DFT results

Ru substituting for Ti in Ti2AlC MAX phase (P63/mmc) (1 in 16) was studied in r2SCAN, where its ΔE_sub equals 1.3 eV.
Pt substituting for Ag in φ-AgIn2 (I4/mcm) (1 in 8) was studied in BEEF-vdW, where its ΔE_sub equals -1.0 eV.
Sr replacing Rb (SrRb) in Rb2K2CdP2 (R-3m, no. 166) (1 in 8) was studied in HSE06, where its ΔE_sub equals -0.3 eV.
Within HSE06, Re replacing Sc (ReSc) in B1 ScS (1 in 16) (remark: doubtful: it includes the strain energy of another functional's geometry) is found to have a ΔE_sub of 4.6 eV.
S substituting for Te in La5InTe4 (I4/m) (1 in 16) was studied in r2SCAN, where its ΔE_sub equals -0.7 eV.
Au substituting for Mn in Heusler MnCo2Si (Fm-3m) (1 in 8) was studied in PET-OMat-S (machine-learned potential), where its ΔE_sub equals 2.1 eV.
Cu substituting for Mn in Ti2MnFePt2Ga2 (P-4m2) (1 in 4) was studied in PBEsol, where its ΔE_sub equals 0.1 eV.
Cl substituting for S (site 4 of 6) in Sn2S3Se (P3m1) (1 in 18) was studied in r2SCAN (remark: doubtful: it includes the strain energy of another functional's geometry), where its ΔE_sub equals -0.1 eV.
Sn replacing Ga (SnGa) (site 1 of 2) in AgAuGa2Se4 (I-4, no. 82) (1 in 10) was studied in HSE06, where its ΔE_sub equals 1.7 eV.
Within PBEsol, S substituting for C (site 2 of 2) in Hf8C3N2 (C2/m) (1 in 6) is found to have a ΔE_sub of 0.4 eV.
Sn substituting for Sb (site 5 of 7) in In4Al3Sb7 (Cm) (1 in 21) was studied in PBEsol+D3(BJ) (remark: doubtful: it includes the strain energy of another functional's geometry), where its ΔE_sub equals 0.6 eV.
Within HSE06, Cd substituting for Zn in defect chalcopyrite ZnGa2Se4 (I-4) (1 in 5) is found to have a ΔE_sub of 0.2 eV.
Within SCAN+rVV10, Al replacing Ge (AlGe) in BaZrGeO5 (C2/c, no. 15) (1 in 4) (remark: doubtful: it includes the strain energy of another functional's geometry) is found to have a ΔE_sub of -1.3 eV.
Fe substituting for Al in Rh2NiAl (P4/mmm) (1 in 8) was studied in r2SCAN (remark: doubtful: it includes the strain energy of another functional's geometry), where its ΔE_sub equals 2.0 eV.
Ag replacing Pt (AgPt) in B20 PtAl (P213, no. 198) (1 in 16) was studied in LDA (remark: doubtful: it includes the strain energy of another functional's geometry), where its ΔE_sub equals 1.5 eV.
Within HSE06, P replacing S (PS) (site 5 of 5) in Mg2Pb5S5Se2 (Cm, no. 8) (1 in 15) (remark: doubtful: it includes the strain energy of another functional's geometry) is found to have a ΔE_sub of 2.3 eV.
Within LDA, Cl replacing O (ClO) (4-fold site) in Na4MoN2O2 (P-1, no. 2) (1 in 8) (remark: doubtful: it includes the strain energy of another functional's geometry) is found to have a ΔE_sub of 2.9 eV.
Al substituting for Zn (site 3 of 3) in CaZn11 (I41/amd) (1 in 22) was studied in r2SCAN+D3(BJ) (remark: doubtful: it includes the strain energy of another functional's geometry), where its ΔE_sub equals 0.2 eV.
Within r2SCAN+D3(BJ), Re substituting for Sn in alpha-PbO2-type SnO2 (1 in 8) is found to have a ΔE_sub of 1.6 eV.
Within r2SCAN, Pt replacing Hg (PtHg) in wurtzite-stannite Cu2HgSiS4 (1 in 4) is found to have a ΔE_sub of 1.2 eV.
Ge substituting for As in CdSnPAs (I212121) (1 in 10) was studied in r2SCAN+D3(BJ), where its ΔE_sub equals 1.3 eV.
Within r2SCAN, Fe replacing Pd (FePd) (next to 4 Pd, 3 Zn and 4 Zr) in Zr2Pd4ZnAl (P-3m1, no. 164) (1 in 16) is found to have a ΔE_sub of 2.1 eV.
Within PET-OMAD-S (machine-learned potential), Bi replacing Ti (BiTi) in Ti3AuH3 (Pm-3n, no. 223) (1 in 12) is found to have a ΔE_sub of 2.7 eV.
Within HSE06, vanadium replacing Nb in CuAu-type NbIr (1 in 16) is found to have a ΔE_sub of -0.1 eV.